Computed values

In5PAs4 [I-4], (100) surface, 19.1 Å film / PET-OMat-S (machine-learned potential) / E_surf 0.66 J/m²
anatase-type ZrO2 [I41/amd], (001) surface, 8.0 Å film / PBE (remark: doubtful: it includes the strain energy of another functional's geometry) / E_surf 1.08 J/m²; vs measured: ZrO2 (monoclinic, P21/c): mean surface energy 1.9 J/m² (surface enthalpy, derived from experimental data)